First-principles data

PBEsol predicts that LaSc2F9 in Cmmm has a D<sub>calc</sub> of 2.888 g/cm^3, an average nearest-neighbor distance of 2.047 angstrom, an a-axis lattice constant of 5.957 angstrom, a lattice parameter b of 17.97 angstrom, a lattice constant c of 4.295 angstrom and an average La-site bond length (6 nearest neighbors) of 2.271 angstrom.

PBEsol gives Ga<sub>2</sub>NSb in P3m1 a D<sub>calc</sub> of 6.095 g/cm^3, an average nearest-neighbor distance of 2.151 angstrom, an a-axis lattice constant of 3.593 angstrom, a lattice constant c of 6.707 angstrom and an average Sb-site bond length (4 nearest neighbors) of 2.636 angstrom.